r2SCAN gives CsScMgF₆ (P312) a density of 3.188 g cm⁻³, a ⟨dNN⟩ of 2.107 angstrom, a unit-cell edge length a of 5.440 angstrom, a cell parameter along the c axis of 6.426 angstrom and a mean distance d_avg of the 6 nearest atoms from the Mg site of 1.992 angstrom.
MACE-MPA-0 (machine-learned potential) gives Ca₂Pd₂Ag (C2/c) a VRH shear modulus G of 21.98 GPa, a Hill-averaged Young's modulus of 57.98 GPa, a VRH Poisson's ratio of 0.319, an isotropic aggregate VP of 3.743 km s⁻¹, a polycrystalline transverse sound velocity of 1.930 km s⁻¹ and a Debye temperature from elastic wave velocities of 227.7 K.
PBEsol predicts that Rb₂LiI₃Br₆ (C2/m) has a calculated band gap of 1.61 eV.
SevenNet-0 (machine-learned potential) gives Li₂CdSn (F4̄3m) a mean atomic volume of 20.2 Å3/atom.
rVV10 predicts that C15H7Cl2N4O2 (P21/c) (at 2 GPa) has a lowest zone-center optical phonon frequency (negative if imaginary) of 28.95 cm-1.
r2SCAN gives MnRhPd₆ (P4/mmm) (remark: doubtful) a bulk modulus B0 of 179 GPa.
PBEsol gives Zr₃Ta₄C₇ (R3m) (-1.5% biaxial strain parallel to (0001)) a mean atomic volume of 11.4 Å3/atom.
MS1 predicts that MnReIr₈ (P4/m) (ferromagnetic alignment) has a maximum local spin moment of 3.160 Bohr magnetons.